Lu3Pd8Sb4 (Fm-3m); r2SCAN; electron velocity at the Fermi level 3.00 10⁵ m/s
PaOs2 (P63/mmc); r2SCAN; electron velocity at the Fermi level 1.85 10⁵ m/s
G-phase Ti6Ni16Ge7; r2SCAN; electron velocity at the Fermi level 1.78 10⁵ m/s
La2Rh3Ga9 (Cmcm); r2SCAN; electron velocity at the Fermi level 4.18 10⁵ m/s
PrOs2 (P63/mmc); r2SCAN; electron velocity at the Fermi level 3.24 10⁵ m/s
Ho2Pt (Pnma); r2SCAN; electron velocity at the Fermi level 2.71 10⁵ m/s
Y5Pd2Bi (I4/mcm); r2SCAN; electron velocity at the Fermi level 2.23 10⁵ m/s
Ti3Ni2Ga (Fd-3m); r2SCAN; electron velocity at the Fermi level 1.46 10⁵ m/s